DFT results

When Zr3Cu2Al7 in R-3m, rhombohedral is calculated with DFT (r2SCAN), the real part of the dielectric function at 633 nm is 4.3 and the ε_2 at 633 nm is 26.
We ran DFT (r2SCAN) on Heusler Cu2ZrAl in Fm-3m, cubic and found that its real part of the dielectric function at 633 nm is -0.05 and its ε_2 at 633 nm is 17.
We ran DFT (r2SCAN) on ScCuAu4Al2 in R-3m, rhombohedral and found that its real part of the dielectric function at 633 nm is -8.2 and its ε_2 at 633 nm is 11.
When La2Ga2Si in C2/m, monoclinic is calculated with DFT (r2SCAN), the real part of the dielectric function at 633 nm is 0.92 and the ε_2 at 633 nm is 16.
When Sc4Se2S in Cmmm, orthorhombic is calculated with DFT (r2SCAN), the real part of the dielectric function at 633 nm is -6.4 and the ε_2 at 633 nm is 13.
When HfTaV2Ge2 in P4mm, tetragonal is calculated with DFT (r2SCAN), the real part of the dielectric function at 633 nm is 3.0 and the ε_2 at 633 nm is 23.
When ZnGa4Al5 in Pmmm, orthorhombic is calculated with DFT (r2SCAN), the real part of the dielectric function at 633 nm is -64 and the ε_2 at 633 nm is 23.
We ran DFT (r2SCAN) on La2NiZn3Ge4 in P-4m2, tetragonal and found that its real part of the dielectric function at 633 nm is -4.6 and its ε_2 at 633 nm is 23.
We ran DFT (r2SCAN) on FeRh4AgGa2 in P4/mmm, tetragonal and found that its real part of the dielectric function at 633 nm is -0.18 and its ε_2 at 633 nm is 26.
We ran DFT (r2SCAN) on Sc2HfPd5 in Pbam, orthorhombic and found that its real part of the dielectric function at 633 nm is -0.20 and its ε_2 at 633 nm is 15.
We ran DFT (r2SCAN) on Ag3Zn in C2/m and found that its real part of the dielectric function at 633 nm is -19 and its ε_2 at 633 nm is 3.6.
We ran DFT (r2SCAN) on PdZnIn in I4/mmm and found that its real part of the dielectric function at 633 nm is -11 and its ε_2 at 633 nm is 8.0.
We ran DFT (r2SCAN) on LaAl3 in Cmcm, orthorhombic and found that its real part of the dielectric function at 633 nm is -1.5 and its ε_2 at 633 nm is 28.
When Zr3Te4S2 in P3m1, trigonal is calculated with r²SCAN+rVV10, the real part of the dielectric function at 633 nm is -0.94 and the ε_2 at 633 nm is 12.
When RuZnSi4 in I4/mcm is calculated with DFT (r2SCAN), the real part of the dielectric function at 633 nm is 25 and the ε_2 at 633 nm is 25.
We ran DFT (r2SCAN) on MgNi4Bi in F-43m, cubic and found that its real part of the dielectric function at 633 nm is -9.2 and its ε_2 at 633 nm is 20.
We ran DFT (r2SCAN) on ordered YPt2Ga0.5Al1.5 in P-4m2, tetragonal and found that its real part of the dielectric function at 633 nm is -7.7 and its ε_2 at 633 nm is 15.
When BaMg2InGe in I4mm is calculated with DFT (r2SCAN), the real part of the dielectric function at 633 nm is -0.22 and the ε_2 at 633 nm is 20.
We ran DFT (r2SCAN) on CaMg3Al8 in P3m1, trigonal and found that its real part of the dielectric function at 633 nm is -27 and its ε_2 at 633 nm is 27.
We ran DFT (r2SCAN) on Sc3Se2S in Immm, orthorhombic and found that its real part of the dielectric function at 633 nm is -4.9 and its ε_2 at 633 nm is 5.8.
When MgCu4Al in F-43m, cubic is calculated with DFT (r2SCAN), the real part of the dielectric function at 633 nm is -13 and the ε_2 at 633 nm is 26.
We ran DFT (r2SCAN) on NdAuSn in P6_3mc, hexagonal and found that its real part of the dielectric function at 633 nm is 11 and its ε_2 at 633 nm is 38.
When Ba2MgAu3In4 in P-4m2, tetragonal is calculated with DFT (r2SCAN), the real part of the dielectric function at 633 nm is -8.6 and the ε_2 at 633 nm is 16.
When SrSbF in P2_1/m, monoclinic is calculated with r²SCAN+rVV10, the real part of the dielectric function at 633 nm is -7.4 and the ε_2 at 633 nm is 4.3.